Calculated properties

Within DFT-r2SCAN, ordered Hf0.75Zr0.25O2 (No. 38) (biaxial ε_∥ = +3%, (001) plane) is found to have a length of lattice vector a of 3.691 angstrom, a lattice parameter b of 7.380 angstrom, a length of lattice vector c of 10.30 angstrom, a D_calc of 8.930 g/cc, a mean nearest-neighbor separation of 2.092 angstrom and a shortest Zr nearest-neighbour distance of 2.099 angstrom.
Within PET-OMat-S (machine-learned potential), SnPd2Lu2Li2Si (No. 160) is found to have a heat of formation of -0.73 eV per atom.
Within DFT-HSE06, PtSn2S6 (No. 164) is found to have a computed VBM–CBM gap of 1.61 eV.
Within MACE-MPA-0 (machine-learned potential), SnIn6Sr2 (No. 164) is found to have a mean atomic volume of 29.9 Å³ per atom.